Computed values

Task: estimate the r²SCAN on HSE06 geometries result for the complex formed by Al-site C and Al-site La (C_{Al}–La_{Al}) in α-Al2O3 (charge 0, spin 1/2, about C1 symmetry, nucleus: O with 3 Al at 1.79 to 1.84 Å, 2.45 Å from the atom with the most spin) (remark: in a test radical the isotropic part was over 25% off the all-electron value).
Answer: isotropic ¹⁷O hyperfine coupling a -21.4 MHz and axial ¹⁷O hyperfine coupling b (A∥ = a + 2b) -5.79 MHz

Q: What does HSE06 on r²SCAN geometries give for an O atom (bonded to 4 Zn; 3.01 Å from the defect) at an O vacancy (charge +2; the missing O was bonded to 1 Ga and 2 Zn; nearest metals Zn at 2.3 Å, Zn at 2.4 Å, Ga at 2.5 Å, Zn at 2.9 Å and Ga at 3.0 Å) in non-crystalline In–Ga–Zn oxide with [In]:[Ga]:[Zn] = 1:3:6 (remark: such values missed their lab check; a learned potential made the glass)?
A: The quadrupole coupling C_Q of ¹⁷O is 2.20 MHz.

Task: estimate the DD-RSH-CAM result for Mg-site Bi (Bi_{Mg}) in rutile F2Mg (No. 136).
Answer: distance from the Bi atom to its nearest neighbour, F (charge 0) 2.25 Å, displacement of the Bi atom from the lattice site (charge 0) 0.00 Å, distance from the Bi atom to its nearest neighbour, F (charge -1) 2.26 Å, displacement of the Bi atom from the lattice site (charge -1) 0.03 Å, distance from the Bi atom to its nearest neighbour, F (charge -2) 2.25 Å and displacement of the Bi atom from the lattice site (charge -2) 0.92 Å

Task: estimate the r²SCAN+rVV10 result for one NH3 molecule in GeS2 (amorphous) (at one cell's bottleneck, in a ring of 9 Ge and 9 S atoms, centred 2.21 Å from the nearest atom of the undisturbed glass, closest contact N to Ge 2.17 Å, at the transition state) (remark: a learned potential made the glass; a lower path may be missing; the top is approximate, as no saddle converged).
Answer: harmonic wavenumber of the guest with the glass held still (7th highest mode) 730 cm-1, harmonic wavenumber of the guest with the glass held still (8th highest mode) 670 cm-1, harmonic wavenumber of the guest with the glass held still (9th highest mode) 320 cm-1, harmonic wavenumber of the guest with the glass held still (10th highest mode) 260 cm-1 and harmonic wavenumber of the guest with the glass held still (11th highest mode) 140 cm-1

Task: estimate the HSE06 result for Sc-site Fe (Fe_{Sc}) in bixbyite O3Sc2 (lattice site of multiplicity 8 and Wyckoff letter a, bonded to 6 O, bond lengths averaging 2.12 Å) (remark: a charge may not be stable; the carriers may be the host's own; this method missed its lab check).
Answer: highest stable charge 3 e

Task: estimate the HSE06 result for Hf-site Tc in monoclinic HfO2 (charge +2, spin 1/2, about C1 symmetry, nucleus: O with 1 Tc at 1.82 Å and 2 Hf at 2.24 to 2.25 Å, 1.82 Å from the atom with the most spin).
Answer: principal ¹⁷O hyperfine value (smallest in size) 6.64 MHz, principal ¹⁷O hyperfine value (middle in size) 21.1 MHz, principal ¹⁷O hyperfine value (largest in size) -22.4 MHz and core-polarization part of the isotropic ¹⁷O hyperfine coupling 1.19 MHz

Q: What does rev-vdW-DF2 give for an interstitial F atom beneath the Pd(111) surface (least tightly bound of 6 adsorbed F per cell (10.1 per nm²), incorporated at its most favorable site up to 2.15 Å into the slab, with the others kept on the surface) (remark: a host atom moved far off its site; metastable, as a structure with a displaced host atom lies lower)?
A: The largest displacement of a host atom (in the cell, from all its F atoms together) is 1.36 Å and the strain energy of the host lattice (in the cell, from all its F atoms together) is 1.98 eV.

Task: estimate the r2SCAN result for Pt (Fm-3m) (in tension along [100], other stresses relaxed) (remark: a lower, probably false magnetic state was set aside; past the first instability in r2SCAN).
Answer: distance between the Pt-Pt neighbours that the load stretches most (at 37.5% tensile strain) 3.266 Å and distance between the Pt-Pt neighbours that the load stretches most (at 40% tensile strain) 3.305 Å

Q: What does HSE06 on r²SCAN+rVV10 geometries give for a single quintuple layer of Al2SSe2 in the α-In2Se3 type with S-Al-Se-Al-Se atomic sheets from the bottom (polar form with its fourfold metal at the bottom, uniform polarization reversal at fixed lattice) (remark: not checked against measurements; not at this method's own saddle)?
A: The switching barrier (from the polar form) is 139.57 meV per 5-atom cell.

Q: What does ωB97M-V/SMD//B3LYP-D4 give for HF2⁻-induced rupture of the Ge–Ge bond in the model germanium cluster GeH(OH)2-GeH3 in water with NH4⁺ present (3 additional explicit water molecules, 1 M preassociated etchant, associative pathway) (remark: this method missed its lab check; ωB97M-V's barriers for Ge and SiGe are far above those from measured etch rates)?
A: The Gibbs energy barrier at 25 °C (largest rise from the reactants or any minimum reached first) is 132.7 kJ/mol and the log10 of the Eyring rate per bond in s⁻¹ (25 °C, 1 mol/L of preassociated etchant) is -10.5.

Task: estimate the non-spin-polarized r²SCAN+rVV10//rev-vdW-DF2 result for the reaction Si2Cl6* → SiCl2SiCl3* + Cl* on C54-TiSi2(131) (remark: the same calculation in rev-vdW-DF2 missed its lab check; these minima needn't be the lowest).
Answer: forward barrier from the local minimum just before the transition state 0.146 eV and reverse barrier from the local minimum just after the transition state 1.421 eV

Task: estimate the rev-vdW-DF2//r²SCAN+rVV10 result for the etch step (*N)2(*NH)TiF + HF(g) → (*N)2TiF2···*NH2 (HF adding across the Ti-N back bond (to *NH); Ti in place of the reacting Si atom) on β-Si3N4(0001) slab capped with 6.0 NH2/nm² and 6.0 NH/nm² (1.50 nm² slab model) (remark: r2SCAN+rVV10 missed its lab check on barriers).
Answer: activation barrier (from the adsorbed state) 0.69 eV, transition-state energy (relative to the separated reactants) 0.00 eV and reverse barrier 0.88 eV

Task: estimate the rev-vdW-DF2 result for subsurface interstitial O under the Ni/Si-terminated NiSi(010) surface (axes b < a < c, 1.7 O atoms/nm², most stable site up to 2.15 Å deep).
Answer: height of O above the clean surface's top atoms -1.73 Å, distance from O to the nearest Si 1.78 Å, distance from O to the nearest Ni 2.13 Å and Bader charge of O -1.65 e

Q: What does LAK on r²SCAN geometries give for a Zn atom (bonded to 4 O; 2.24 Å from the defect) at an O vacancy with one H 2.7 Å away (charge -1; as H on metal; the missing O was bonded to 1 In and 3 Zn; the metals nearest to the vacant site are Zn at 1.6 Å, Zn at 1.8 Å, In at 2.0 Å, Zn at 2.2 Å and Zn at 3.1 Å) in non-crystalline In–Ga–Zn oxide with [In]:[Ga]:[Zn] = 5:1:6 (remark: such values missed their lab check; a learned potential made the glass; it may ionize in a larger cell; metals trap two of the electrons, and in HSE06 such forms are almost never as stable as charge +1)?
A: The quadrupole coupling C_Q of ⁶⁷Zn is -28.8 MHz.

Task: estimate the HSE06 on r²SCAN geometries result for Hg-doped GaAs (F-43m, 6.25% of Ga sites substituted, 1.4×10²¹ cm⁻³) (periodic charge-neutral doping, pristine r2SCAN lattice constants, SOC not included) (remark: not checked against measurements).
Answer: energy of the conduction valley at L relative to the band edge (undoped host) 0.414 eV and change on doping in the energy of the conduction valley at L relative to the band edge 0.022 eV

Q: What does r2SCAN give for a Ga atom (bonded to 4 O at 1.79 to 1.91 Å) in a-Ga2O3 (quenched, defect-free, sample ID 6) (remark: such values missed their lab check; a learned potential made the glass; the sign means little, as η is near 1)?
A: The quadrupole coupling C_Q of ⁷¹Ga is -19.8 MHz and the field-gradient asymmetry η is 0.92.